First-principles data

Compound & Case & Theory & Result \\
\hline
layered hexagonal (held flat) GaN with Sc on 41.7% of the cation sites, with the dopants confined to every second basal plane & stress-free, Ga28Sc20N48 cell & r²SCAN+rVV10 & CN_eff(Sc) 4.6; average bond length of Sc 2.096 Å; CN_eff(Ga) 4.5; average bond length of Ga 2.061 Å; CN_eff(N) 4.5; average bond length of N 2.074 Å \\
Hf0.25Zr0.75O2 (polar orthorhombic Pca2₁) doped with Sc on 6.25% of the cation sublattice and charge-balanced by vacancies on 1.56% of O sites & fully relaxed, single Zr23Hf7Sc2O63 SQS & r²SCAN+rVV10 & CN_eff(Sc) 6.2; average bond length of Sc 2.138 Å; CN_eff(Zr) 6.7; average bond length of Zr 2.144 Å; CN_eff(Hf) 6.6; average bond length of Hf 2.125 Å \\